First-principles data

* *CH3C(CH)CHC(CH2)CH3 + *O → *CH3C(C)CHC(CH2)CH3 + *OH on Ru(0001): optB88-vdW//rev-vdW-DF2 (remark: the same calculation in rev-vdW-DF2 missed its lab check) E_a relative to separately adsorbed reactants 1.43 eV
* the reaction Rh(acac)3* + O* → Rh(CH3C(O)CHC(CH2)O)(acac)2* + OH* on Rh(111) precovered with 5.1 O per nm², 1.57 nm² cell, acac: acetylacetonate: r2SCAN+rVV10//rev-vdW-DF2 (remark: the same calculation in rev-vdW-DF2 missed its lab check on clean surfaces' barriers; the slab's lower magnetic state isn't used) E_a relative to separately adsorbed reactants 1.37 eV
* reaction of adsorbed Ta(NH)F4 with adsorbed H to form adsorbed Ta(NH)F3 and HF on the N-terminated (10-11) surface of ε-TaN: optB88-vdW//rev-vdW-DF2 (remark: the same calculation in rev-vdW-DF2 missed its lab check; only an estimate, as no saddle converged; a reactant or product has no intact minimum) E_a relative to separately adsorbed reactants 2.60 eV
* WO2Cl2(a) + SiH3(a) → WO2Cl(a) + SiH3Cl(a) on a W(110) surface: optB88-vdW//rev-vdW-DF2 (remark: the same calculation in rev-vdW-DF2 missed its lab check; a pose with a barely broken bond is lower) E_a relative to separately adsorbed reactants 1.12 eV
* TiHCl3(a) + H(a) → TiCl3(a) + H2(a) on Al3Ti(110) (Al-terminated): optB88-vdW//rev-vdW-DF2 (remark: the same calculation in rev-vdW-DF2 missed its lab check; the saddle is only one stage's, and another may be higher; DFT didn't follow the whole path) E_a relative to separately adsorbed reactants 0.92 eV
* reaction TiCpCl3* + SiI3* → TiCpCl2* + SiClI3* on Si-terminated C54-TiSi2(111): RPBE//rev-vdW-DF2 (remark: DFT didn't follow the whole path; further bonds break past the saddle) E_a relative to separately adsorbed reactants 1.62 eV
* reaction Mo(Cp)* + O* → Mo* + cyclo[CH(O)CHCHCHCH]* on Mo(110): r2SCAN+rVV10//rev-vdW-DF2 (remark: the same calculation in rev-vdW-DF2 missed its lab check; the saddle has no imaginary mode on a rigid slab; the saddle is only one stage's, and another may be higher; a lower path, on which other bonds change too, may exist; the barrier may be far too high, as the path may not begin at the reactant's lowest pose; DFT didn't follow the whole path) E_a relative to separately adsorbed reactants 2.37 eV
* *Ti(CH3)2 + *H → *Ti(CH3) + *CH4 on the mixed N/Ti-terminated TiN(100) surface: rev-vdW-DF2 (remark: this method missed its lab check; a lower minimum lies just before the saddle; only an estimate, as no saddle converged) E_a relative to separately adsorbed reactants 0.46 eV
* Al(C2H5)2 + TaCl5 → Al(C2H5)2Cl + TaCl4 reaction with all species adsorbed on Al-terminated Al3Ta(110): RPBE//rev-vdW-DF2 E_a relative to separately adsorbed reactants 0.37 eV
* the reaction MoCl* + H* → Mo* + HCl* on Si-terminated hexagonal MoSi2(10-11): rev-vdW-DF2 (remark: this method missed its lab check; the saddle is mainly another motion than the bond's breaking) E_a relative to separately adsorbed reactants 2.37 eV
* elementary step Al(C2H5)2* + ScBr3* → Al(C2H5)2Br* + ScBr2* on Al/Sc-terminated Al3Sc(111): RPBE//rev-vdW-DF2 E_a relative to separately adsorbed reactants 1.31 eV
* reaction Si2H6* + I* → SiH3SiH2* + HI* on Si-terminated TaSi2(10-12) precovered with 6.5 I per nm², surface cell area 1.53 nm²: RPBE//rev-vdW-DF2 (remark: the surface itself rearranges; an adsorbed state may be short-lived; the barrier may be too high, as the path starts above the reactants' lowest state; the layer rearranges into a higher form than its reference, and a lower one may exist; the search may have missed a lower arrangement of the layer; only an estimate, as no saddle converged) E_a relative to separately adsorbed reactants 3.36 eV, reverse activation energy relative to the separately adsorbed products 2.46 eV
* reaction Co(acac)* + H* → Co* + Hacac* on Co(0001), Hacac: acetylacetone (enol), acac: acetylacetonate: RPBE//rev-vdW-DF2 (remark: only an estimate, as no saddle converged) E_a relative to separately adsorbed reactants 1.26 eV
* *CHCO + *O → *CCO + *OH on Cu(111): RPBE//rev-vdW-DF2 E_a relative to separately adsorbed reactants 0.53 eV
* the reaction Rh(PF3)2* + AlH3Cl* → RhH(PF3)2* + AlH2Cl* on Al/Rh-terminated RhAl(110): RPBE//rev-vdW-DF2 (remark: only an estimate, as no saddle converged) E_a relative to separately adsorbed reactants 2.09 eV
* *Ir(CH2CHCH2) + *O → *Ir(CH2CCH2) + *OH on Ir(211): optB88-vdW//rev-vdW-DF2 (remark: the same calculation in rev-vdW-DF2 missed its lab check) E_a relative to separately adsorbed reactants 1.77 eV
* step H2O* + I* → HI* + OH* on the Si-terminated (112) facet of the tetragonal phase of WSi2: rev-vdW-DF2 (remark: this method missed its lab check; a lower minimum lies just before the saddle; the top lies below the separated reactants or products) E_a relative to separately adsorbed reactants 0.29 eV
* protonation of adsorbed acac by H2O* to form Hacac* and OH* on Ni(111), Hacac: acetylacetone (enol), acac: acetylacetonate: rev-vdW-DF2 (remark: this method missed its lab check) E_a relative to separately adsorbed reactants 0.21 eV
* the reaction Co(Me-amd)2* + H* → Co(Me-amd)* + HMe-amd* on Co/Si-terminated CoSi(100), HMe-amd: N,N'-dimethylacetamidine, Me-amd: N,N'-dimethylacetamidinate: RPBE//rev-vdW-DF2 (remark: the barrier may be too low, as DFT didn't follow the whole path; the barrier may be far too high, as the path may not begin at the reactant's lowest pose) E_a relative to separately adsorbed reactants 1.24 eV
* reaction Co(EtCp)* + H* → Co* + EtCpH* on Si-terminated CoSi2(111), EtCpH: 1-ethylcyclopentadiene: rev-vdW-DF2 (remark: this method missed its lab check; the saddle is only one stage's, and another may be higher; DFT didn't follow the whole path; the saddle is mainly another motion than the bond's breaking) E_a relative to separately adsorbed reactants 1.91 eV
* reaction of adsorbed RuO(OH) with adsorbed H to form adsorbed RuO and adsorbed H2O on the (110) surface of CsCl-structured RuSi terminated by both Ru and Si: r2SCAN+rVV10//rev-vdW-DF2 (remark: the same calculation in rev-vdW-DF2 missed its lab check; the saddle is only one stage's, and another may be higher; the barrier may be too low, as DFT didn't follow the whole path; DFT didn't follow the whole path) E_a relative to separately adsorbed reactants 1.40 eV